Calculated properties

OH-terminated α-cristobalite SiO$_2$(101) bearing 4.9 single Si–OH groups per square nanometer, O atom (in C5H13O2Si; bonded to C and Si; accepting an H bond from O; one of 2 alike) of the adsorbed product of the step O-H* + Si(nPr)(OMe)3 → O-Si(nPr)(OMe)2* + MeOH, adsorption density 0.61 nm⁻² by r²SCAN on r²SCAN+rVV10 geometries (remark: the product may have lower forms) => Bader charge of O (ground state) -1.39 e, Bader charge of O (with the core hole, counting its charge) -0.79 e, adsorbate's gain of Bader electrons with the core hole (which overstates the charge transfer) 0.10
a-HfO$_2$ with OH coverage of 6.7 nm⁻², O atom (in C5HF6O2; bonded to C; accepting an H bond from O) of reacted hexafluoroacetylacetone (enol) (split into C5HF6O2 (on Hf) and H (on O)), adsorption density 0.84 nm⁻² by r²SCAN on r²SCAN+rVV10 geometries (remark: one small patch, and a learned potential made the glass; other products may be lower) => Bader charge of O (ground state) -1.19 e, Bader charge of O (with the core hole, counting its charge) -0.72 e, adsorbate's gain of Bader electrons with the core hole (which overstates the charge transfer) 0.15